Simulation summary

formula & system & functional & remark & result \\
\hline
gold interstitial in amorphous SiO$_{2}$ & defect charge +3, E$_{F}$ at mid-gap, mean over cells (lowest-energy site in each) & DD-PBE0 on r2SCAN geometries & not checked against measurements; a learned potential made the glass; charge or spin leaves the guest in some cells; an electronic state is unsure; this method may prefer other sites & formation energy with μ_Au set to the energy of an isolated Au atom 7.82 eV \\
β-Ga2O3 (C2/m) with Lu on 4.17% of the Ga sites (1.6×10²¹ cm⁻³) & periodic array of neutral dopants, site beside 6 O, at the undoped r2SCAN lattice, site symmetry m, no spin-orbit coupling & TASK on r2SCAN geometries & the same calculation in HSE06 missed its lab check & computed change in the gap between the host-like VBM and CBM on doping 0.157 eV \\
Au/Co(0001) (single adatom, 1.5% biaxial tensile strain) & - & transition-state theory on RPBE & not checked against measurements & k$_{hop}$ per path along the easiest direction (T = 25 °C) 4.5e+10 s⁻¹ \\
Ni(111) (clean surface) & ordered monolayer of the thiol C11H24OS (R-SH → RS* + ½ H2, R = 11-hydroxyundecyl), surface density 4.81 molecules per nm², 1 in each cell & rev-vdW-DF2 & this kind of calculation missed its lab check & ML thickness (top atom of uncoated substrate to top atom of film, leaving out H) 14.0 Å \\
rutile GeO$_{2}$ & Ru$_{Ge}$ center, charge 0, spin 1, about D2h symmetry, nucleus: O with 3 Ge at 1.88 to 1.91 Å, 3.93 Å from the atom with the most spin, mean of 8 alike & PBEsol on HSE06 geometries & - & isotropic hyperfine parameter a for ¹⁷O -1.17 MHz; uniaxial hyperfine constant b of the oxygen-17 nucleus (A∥ = a + 2b) -0.50 MHz; ¹⁷O quadrupole coupling constant 7.77 MHz; Voronoi spin population of the atom 0.005 electrons \\
bare (111)-oriented Ir & gain peak (mostly the antisymmetric C-H stretch of CH3 bonded to C; the lower in wavenumber of 2 such) in the infrared difference spectrum (after less before, reacting groups only, field normal to the surface, 20 cm-1 line width) of the step ZnEt2 → ZnEt* + Et*, 1.0 nm² surface cell & r2SCAN+rVV10 & such values missed their lab check in r2SCAN+rVV10; noisy force constants; the product may have lower forms & ω$_{harm}$ 3022 cm-1 \\
amorphous mixed oxide of indium, gallium and zinc in the atomic proportions 1:2:1 & O atom (bonded to 2 In, 1 Ga and 1 Zn; 2.76 Å from the defect) at an O vacancy holding two H (charge 0; as two H on metals; the missing O was bonded to 1 In, 1 Ga and 1 Zn; nearest metals Zn at 1.8 Å, Ga at 2.1 Å, In at 2.6 Å, Ga at 3.1 Å and Ga at 3.2 Å) & LAK on r2SCAN geometries & such values missed their lab check; a learned potential made the glass & ¹⁷O QCC (C_Q) 4.24 MHz \\
amorphous SiO2 with one OH group to six Si (modelled as Si36O75H6) & reaction Si-OH + HBr → Si-Br + H2O of one molecule with one Si-OH bond, at one 1.61 Å bond picked for a low transition state, with the attacked Si bonded to 4 O, and the leaving O to 1 H and 1 Si at an angle of 125° to the bond & PBE0-D3(BJ) on r2SCAN+rVV10 geometries & the same calculation in r2SCAN+rVV10 missed its lab check on reaction energies; the glass is a bond-switching model & ΔE$_{r}$ (free gas + empty glass → reacted glass + free gaseous byproduct, < 0 if favorable) 0.45 eV \\
Si & Ga$_{Si}$–Cr$_{i}$ center, net spin moment: 4 μB for charge +1, 5 μB for charge 0 & DFT (r2SCAN) & from an extrapolated curve; such barriers missed their lab check, and real ones can be far lower & classical barrier to electron trapping by the defect in charge state +1, from configuration-coordinate curves 1.86 eV; classical hole capture barrier at charge 0 from the configuration coordinate diagram 0.02 eV \\
thermal ALD of Rh on Rh(211) from RhCp(CO)2, then O3, then H2 & doses: 10 Pa for 2 s then 100 Pa for 10 s then 100 Pa for 10 s, with 5 s purges & a mean-field microkinetic model on optB88-vdW//rev-vdW-DF2 (worse than guessing on published processes) & this model missed its lab check; every site acts as a step edge in the model; the precursor already loosens a ligand as it lands; the model has no sink for the precursor's carbon, so any that stays limits growth; saturation is unsure, as dense layers rebuild the surface & bottom of the ALD process temperature window, scan of 50–400 °C 150 °C \\
amorphous ternary oxide containing indium and zinc in a mole ratio of 1 to 5 & O atom (bonded to 4 Zn; 3.84 Å from the defect) at interstitial H (charge -1; as H on metal; nearest metals In at 1.8 Å, Zn at 2.7 Å, In at 2.8 Å, Zn at 2.9 Å and Zn at 2.9 Å) & DFT (r2SCAN) & not checked against measurements; a learned potential made the glass; usually not the lowest form at this charge; includes a lasting rearrangement of the glass; without the cell's charged background, about 0.2 eV higher per unit of positive charge; with the core hole its sign may differ & initial-state contribution to the O 1s binding energy shift from the average over O atoms in the defect-free film 0.16 eV; initial-state ΔBE(O 1s) vs. the same atom without the defect 0.06 eV \\
hydroxylated monoclinic HfO2(-111), with 2.3 terminal OH and 2.3 bridging OH per nm² & Ru atom (bonded to 8 C) of intact adsorbed RuCpEt(CO)2, coverage 0.76 per nm² & PBEsol ΔSCF on r2SCAN+rVV10 geometries & not checked against measurements; less sure for a transition metal in a compound & core-level Ru 3d5/2 binding-energy shift (relative to Ru bonded to 8 C in gaseous RuCpEt(CO)2) -0.07 eV \\